First-principles data

1. PuIn2Cl6 (space group #14): r2SCAN+U E_form -1.58 eV atom⁻¹
2. TlGaTe2 (thallium gallium telluride) (space group #140): r2SCAN+rVV10 energy offset between the first and second valence bands 0.46 eV
3. Tl2CdF4 (space group I4/mmm): HSE theoretical bandgap energy 4.78 eV
4. ScNb2Rh9 (space group P4/mmm): r²SCAN 11 component of the elastic stiffness tensor in Voigt notation 379 GPa, 12 component of the elastic stiffness tensor in Voigt notation 180 GPa, 13 component of the elastic stiffness tensor in Voigt notation 177 GPa, 33 component of the elastic stiffness tensor in Voigt notation 370 GPa, 44 component of the elastic stiffness tensor in Voigt notation 167 GPa, 66 component of the elastic stiffness tensor in Voigt notation 175 GPa
5. K3Al2P3O12 (space group #33): r²SCAN theoretical bandgap energy 5.19 eV
6. Nb2AgSe4 (space group #156): r2SCAN+rVV10 imaginary part of the dielectric constant due to interband transitions at 3 eV 9.9, imaginary part of the dielectric constant due to interband transitions at 5 eV 13
7. K2SnBr6 (potassium hexabromostannate) (space group #14), 119Sn Mössbauer spectroscopy: r2SCAN+rVV10 Sn isomer shift relative to CaSnO3 or SnO2 1.05 mm/s, Mössbauer quadrupole splitting of tin 0.07 mm/s, electric field gradient (EFG) V_zz at tin nuclei -0.88 ×10²¹ V/m², EFG asymmetry parameter η at the Sn site 0.32
8. Al2Co (space group #227): r²SCAN shear modulus G 83.2 GPa, elastic modulus 209 GPa, Poisson's ratio ν 0.26, theoretical density 4.79 g/cm^3, bulk modulus −V(∂P/∂V) 144 GPa, A_U 0.17
9. Au2USi2 (space group #139): r²SCAN volume per atom 18.7 Å³ per atom
10. C10H10Br2Cu2N2 (space group #2): r2SCAN+rVV10 n-type DOS effective mass 8.9 m_e, effective density of states at the conduction band edge at 300 K 6.7e+20 per cm³, energy of the next conduction band above the lowest one 0.00 eV, effective hole mass 7.9 m_e, m*_DOS,h 11 m_e, valence band effective density of states N_v at 300 K 8.9e+20 per cm³
11. YPd5In2 (space group I4/mmm): r²SCAN ε′(633 nm) 1.7, imaginary permittivity ε″ at 633 nm 21
12. Ba2AmB2O6 (space group #12): r²SCAN electric field gradient (EFG) V_zz at barium nuclei 10.6 ×10²¹ V/m², EFG asymmetry parameter η at the Ba site 0.11, magnitude of e²qQ/h at the Ba site 60.2 MHz, position of the highest-frequency peak in the barium NQR spectrum 30.2 MHz, electric field gradient (EFG) V_zz at boron nuclei 2.59 ×10²¹ V/m², EFG asymmetry parameter η at the B site 0.06